When unstrained CaAl2O4 (P21/c) is measured, the refractive index is 1.643 (at 589 nm, single value). Within r2SCAN, calcium monoaluminate (space group P2₁/m, #11) (+1.2% axial strain in the [100] direction) is found to have a lowest Γ-point phonon frequency excluding acoustic modes (imaginary reported as negative) of 152.3 1/cm, an average high-frequency dielectric constant of 3.089 and a direction-averaged n(0) of 1.758.
Within HSE06+D3, LaH₂I (space group P-3m1, #164) (shear strain of +1.8% between the [11-20] and [0001] directions) is found to have a lowest Γ-point phonon frequency excluding acoustic modes (imaginary reported as negative) of 33.43 1/cm.
Within SevenNet-0 (machine-learned potential), intermetallic TaPd (space group P4/nmm, #129) (under uniaxial strain of +1.6% in the [100] direction, other dimensions fixed) is found to have a lowest Γ-point phonon frequency excluding acoustic modes (imaginary reported as negative) of 82.62 1/cm.
ordered Ta₀.₅Nb₀.₅W₃ (space group P4/mmm, #123) was studied in HSE06, where its lowest Γ-point phonon frequency excluding acoustic modes (imaginary reported as negative) equals 130.6 1/cm.
Within r2SCAN, ilmenite cadmium metastannate (space group R-3, #148) (+2.4% biaxial strain parallel to (10-10), zero out-of-plane strain) is found to have a lowest Γ-point phonon frequency excluding acoustic modes (imaginary reported as negative) of 95.20 1/cm, an average high-frequency dielectric constant of 4.471 and a direction-averaged n(0) of 2.115.
Within HSE06, Sr2CuO3 (space group Immm) is found to have a lowest Γ-point phonon frequency excluding acoustic modes (imaginary reported as negative) of 116.9 1/cm.
Within PBEsol, Ti₃MoCN₃ (space group R3m, #160) is found to have a lowest Γ-point phonon frequency excluding acoustic modes (imaginary reported as negative) of 127.2 1/cm.
boron(III) chloride (space group P6₃/m, #176) (at 3 gigapascals) was studied in rVV10, where its lowest Γ-point phonon frequency excluding acoustic modes (imaginary reported as negative) equals 68.07 1/cm.